formula, symmetry, case, functional, remark, result
transition state for diffusion of B into the N-terminated ε-TaN(10-11) surface, -, "B coverage 1.2 atoms/nm², between the most stable surface site and the most stable subsurface site up to 2.15 Å deep", rev-vdW-DF2, the saddle leads to a state with a displaced host atom, wavenumber ν̃ of the lower of two localised B modes across the path in a static lattice 417 1/cm; larger of the two boron normal-mode frequencies transverse to the reaction path with the host immobilized 813 1/cm
cobalt disilicide, "Fm-3m, #225", In interstitial, DFT (r2SCAN), not checked against measurements; it pushes an atom of Si off its site, heat of solution of In from bulk indium 3.38 eV
single silver atom adsorbed on a suspended InSe monolayer, -, -, r2SCAN+rVV10, not checked against measurements, "zero-charge defect formation energy, bulk fcc silver reservoir 2.23 eV"
bare Si(100) p(2x2) slab with tilted dimers, -, "one impact of a neutral 25 eV Kr atom, incidence along the surface normal, lateral distance 1.79 Å to an Si at the top and 0.84 Å to an Si 1.4 Å below the top, slab temperature 0 K, at peak projectile force", PBEsol on r2SCAN geometries, "not checked against measurements; one trajectory, not a mean", E_pot relative to the resting slab plus the isolated projectile 6.82 eV
alpha-Al2O3, R-3c, "Ca on Al's site next to Zn on Al's site, charge -1, spin 1/2, about C1 symmetry, nucleus: Al with 6 O at 1.85 to 1.98 Å, 1.85 Å from the atom with the most spin", hybrid DFT (HSE06), the isotropic part lacks core polarization, smallest-magnitude principal value of the ²⁷Al hyperfine tensor -12.5 MHz; ²⁷Al principal hyperfine constant A_ii (middle in magnitude) -14.5 MHz; principal ²⁷Al hyperfine coupling of largest magnitude -15.2 MHz
iridium, "Fm-3m, #225", "[001]-oriented step edge on the (110) face, vicinal model: unreconstructed (650), single-height steps, terrace width = 14.9 Å", LDA on rescaled PBEsol geometries, the same calculation in r2SCAN+rVV10 missed its lab check; not converged with the slab's thickness or the k-mesh, energy to form one repeat length of step edge 316 meV; formation energy per unit length of step edge 82.6 meV/Å
the reaction MoH2(EtCp)2* → MoH(EtCp)2* + H* on Mo(110) precovered with 9.1 NH per nm², -, 1.75 nm² cell, rev-vdW-DF2, "this method missed its lab check on clean surfaces' barriers; the layer has a lower arrangement that the search missed; the barrier may be far too high, as the path may not begin at the reactant's lowest pose", "transition-state level on the energy profile, with the gas-phase reactant as zero -2.07 eV; TS energy shift, covered minus clean surface, gas-referenced 2.55 eV"
wurtzite gallium mononitride, "P63mc, #186", "In–Mg defect pair (In_{Ga}–Mg_{Ga}), charge 0, spin 1/2, about C1 symmetry, nucleus: N with 2 Ga at 1.89 Å, 1 Mg at 2.03 Å and 1 In at 2.07 Å, 3.24 Å from the atom with the most spin", hybrid DFT (HSE06), may not be the lowest state of this charge; the cell is far too small for this state; sensitive to the k-mesh, p-orbital spin population in the atom's PAW sphere 0.030 electrons